Calculated properties

At the RPBE on rescaled r²SCAN geometries level, an excess nitrogen atom in a-Ru$_{80}$P$_{20}$ (one cell, deepest site, nearby atoms: Ru (1.94, 1.95, 1.97, 2.05, 2.17 Å), ZPE omitted) (remark: not checked against measurements; a learned potential made the glass) shows an incorporation energy per atom at the most stable site (N$_{2}$ gas reference) of 0.99 eV. According to RPBE on rescaled r²SCAN geometries, an excess fluorine atom in a-W$_{4}$N (most favorable site in a single supercell, 2.12, 2.17 and 2.28 Å from nearby W atoms, zero-point energy not included) (remark: not checked against measurements; a cell of the glass isn't fully settled; a learned potential made the glass) has an incorporation energy per atom at the most stable site (F$_{2}$ gas reference) of -1.97 eV. At the r²SCAN level, an excess boron atom in a-WSi$_{2}$ (averaged over supercells, no ZPE correction) (remark: not checked against measurements; a site's energy may be too low, if the glass itself settled; the glass itself settled at a site, which makes this unsure; a most stable site has a host atom moved to another place, and a lower one may have been missed; a learned potential made the glass) shows an E$_{sol}$ per atom at the most stable site, α-rhombohedral B reference of -0.17 eV. According to r²SCAN, an excess fluorine atom in a-Ru$_{72}$B$_{28}$ (averaged over supercells, no ZPE correction) (remark: not checked against measurements; a most stable site has a host atom moved to another place, and a lower one may have been missed; a site's energy may be too low, if the glass itself settled; a learned potential made the glass) has an incorporation energy per atom at the most stable site (F$_{2}$ gas reference) of -0.82 eV.